According to rev-vdW-DF2, VCu3 (Fm-3m) has a formation energy per atom of 0.2 eV/atom.
According to DFT (r2SCAN), Ta6FeP2 (P-62m) has a formation energy per atom of -0.5 eV/atom.
At the DFT (LDA) level, Cs3ReH6 (Fm-3m) (remark: doubtful: it includes the strain energy of another functional's geometry) shows a formation energy per atom of -0.3 eV/atom.
At the MACE-MPA-0 (machine-learned potential) level, lead hafnium oxide (Pb₄Hf₃O₁₀) (I4/mmm) shows a formation energy per atom of -2.5 eV/atom.